Computed values

crystal, space group, method, result
rhombohedral Al₃GaMn, R-3m, r²SCAN, calculated density 3.86 g/cm³; E_hull (compound itself excluded from the hull) 127 meV per atom; cohesive energy of the solid 3.42 eV/atom; electronic DOS g(EF) 0.26 per eV per atom
tetragonal HgRb₂S₄Sn, I-42m, r2SCAN+rVV10, calculated density 4.74 g/cm³; E_hull (compound itself excluded from the hull) -4 meV per atom; cohesive energy of the solid 3.15 eV/atom
Ti5CuBi3, P63/mcm, r²SCAN, calculated density 9.18 g/cm³; E_hull (compound itself excluded from the hull) 16 meV per atom; cohesive energy of the solid 4.01 eV/atom; electronic DOS g(EF) 0.55 per eV per atom
monoclinic GeHRb, P2₁/m, r²SCAN, calculated density 3.47 g/cm³; E_hull (compound itself excluded from the hull) 8 meV per atom; cohesive energy of the solid 2.54 eV/atom